When Cl (elemental chlorine) in #64 (at 1.5 GPa) is calculated with HSE06+D3, the frequency of the lowest Γ-point optical mode (negative values denote imaginary frequencies) is 46.22 1/cm.
We ran SOGGA on BaSrPt in #129 (remark: without LO-TO splitting) and found that its top zone-centre optical mode is 156 1/cm.
We ran DFT-HSE06 on NiPtAl12 in #2 and found that its calculated electronic band gap is 0.00 eV.
When In2Ga2STe5 in Cm is calculated with DFT-HSE06, the calculated electronic band gap is 0.63 eV.